At the HSE06 hybrid DFT level, gamma′-trinickel aluminide (-2% isotropic strain within the (001) plane) shows a magnetic moment per atom of 0.30 Bohr magnetons per atom. Experiment gives unstrained Ni3Al (L12, Pm-3m) a saturation moment per atom of 0.0575 μB.

At the r2SCAN meta-GGA level, intermetallic Ti2NbMn3 (space group No. 123) (-2.25% [001] uniaxial strain) shows a lattice parameter a of 3.015 angstrom, a c-axis lattice parameter of 8.761 angstrom, a calculated density of 7.370 g/cm3, a mean nearest-neighbor separation of 2.579 angstrom, a smallest first-neighbour distance of niobium of 2.593 angstrom and a longest Nb bond length in the first coordination shell of 2.593 angstrom.

At the HSE06+D3(BJ) level, C5H4N2O2 (space group No. 11) (at 2 GPa) shows a computed band gap of 4.28 eV.

According to r2SCAN meta-GGA, intermetallic Be8ZrTa3 (space group No. 69) has a Debye characteristic temperature from elastic data of 591.9 K.

According to r2SCAN meta-GGA, Sr2RuMnO6 (strontium ruthenium manganese oxide) (space group No. 124) (remark: doubtful) has an electronic DOS in a window of about ±0.4 eV centered on the Fermi energy of 0.232 states/eV per atom and a spin polarisation in the vicinity of the Fermi level of -29.82 %.

At the DFT (PBEsol) level, intermetallic Fe3Sn4 (space group No. 12) (at 3 GPa) shows an electronic DOS in a window of about ±0.4 eV centered on the Fermi energy of 0.700 states/eV per atom and a largest local magnetic moment (spin contribution) of 2.029 μ_B.

According to SevenNet-0 (machine-learned potential), ZrTi4N5 (zirconium titanium nitride) (space group No. 139) has a V/N of 10.3 Å3/atom.

At the DFT-LDA level, CsCdCoH6 (space group P312) (remark: doubtful: it includes the strain energy of another functional's geometry) shows a heat of formation of -0.30 eV/atom.